DFT results

| crystal | symmetry | system | method | remark | surface energy [J/m²] | measured |
|---|---|---|---|---|---|---|
| Zr$_{5}$BBi$_{3}$ (10-10) | P6$_{3}$/mcm | - | r²SCAN | - | 0.94 | - |
| tetragonal spinel Mn$_{2}$TiO$_{4}$ (1 1 0) | - | - | r2SCAN+U | may be polar | 1.32 | - |
| Nb$_{4}$NiGa (2 1 1) | P4/mcc | non-spin-polarized | r²SCAN | - | 2.38 | - |
| Cs$_{2}$NiAs$_{2}$ (1 1 0) | Cmcm | non-spin-polarized | r²SCAN | - | 0.21 | - |
| NbPdB (1 0 1) | Pnma | - | r²SCAN | - | 2.50 | - |
| keatite (SiO2) | P43212 | (101) surface | r²SCAN | - | 1.70 | SiO2 (phase not stated): mean surface energy = 0.287 J/m² |
| CuAu2AsO4 | P1 | (011) surface | r²SCAN | - | 0.43 | - |
| LiLa20Ag3S32 | I-4 | (100) surface | r²SCAN | - | 0.59 | - |
| Be$_{2}$AsN$_{3}$ (0 0 1) | Cmc2$_{1}$ | - | r²SCAN | may be polar | 2.13 | - |
| Li$_{2}$ZnGe (3 1 1) | F-43m | - | r2SCAN+rVV10 | may be polar | 0.98 | - |
| RbNaTe$_{5}$ (1 1 0) | Cm | - | r²SCAN | - | 0.12 | - |
| Ni$_{3}$RhGa$_{4}$ (11-23) | R3 | non-spin-polarized | r²SCAN | - | 1.56 | - |